transition-state theory on rev-vdW-DF2//r2SCAN+rVV10 predicts that the reaction Mo(PhEt)2 → C16H19Mo* + H* (by C-H scission, on the surface's metal atoms; Mo(PhEt)2 = bis(ethylbenzene)molybdenum) at a full inhibitor layer of trimethoxy(propyl)silane (bound by Si(nPr)(OMe)3 → SiC5H13O2* + CH3O*; 1.7 per nm²) on pristine TiN(100) (A = 1.78 nm², P = 10 Pa) (remark: not checked against measurements; an unconfirmed saddle; with estimated vibrations) has a log10 of the rate constant of the reaction from the adsorbed state in s⁻¹ (250 °C) of -6.7.
transition-state theory on optB88-vdW//r2SCAN+rVV10 predicts that the reaction Ru(dmpd)2 → C14H21Ru* + H* (by C-H scission; Ru(dmpd)2 = bis(2,4-dimethylpentadienyl)ruthenium) on clean ruthenium (0001) surface (A = 1.01 nm², P = 10 Pa) (remark: r2SCAN+rVV10 missed its lab check on sticking probabilities; crowded by its periodic images; the adsorbed molecule has a nearly broken bond) has a log10 of the rate constant of the reaction from the adsorbed state in s⁻¹ (250 °C) of 12.8.